DFT results

* 14H-PbI2 (space group P3m1), sheet, 4 layers: r2SCAN+rVV10+SOC ionisation energy 6.2 eV
* WMo2CrN4 (space group P-6m2), (11-20) surface, 7.0 Å film: r²SCAN average nearest-neighbor distance 2.029 angstrom, slab thickness d between the centres of the outermost atoms 5.628 angstrom, smallest interatomic separation 1.891 angstrom
* ScHfAu₄ (space group P4/mmm), (110) surface plane, 5.0 Å thick film: r²SCAN γ_surf 1.2 J/m²
* ZrS2Br2 (space group C2/m), sheet, 3 layers: r2SCAN+D3(BJ) energy of cleavage 0.2 J/m²
* ZnTe (space group P6₄22), (112̄0) surface plane, 9.2 Å thick film: HSE06 E_vac − E_CBM 3.9 eV; vs lab value: ZnTe (F-43m): electron affinity = 3.5 eV (300 K)
* orthorhombic BaCu₂S₂: LDA computed lowest direct band-gap energy E_dir 1.116 eV; vs lab value: band gap = 2.3 eV (α)
* Y₂CoSi₂ (space group C2/m), (010) surface plane, 6.1 Å thick film: HSE06 computed bandgap 0.0 eV
* Hf2ZrTiSe8 (space group P2/m), sheet, 2 layers: HISS+SOC E_vac − E_CBM 5.1 eV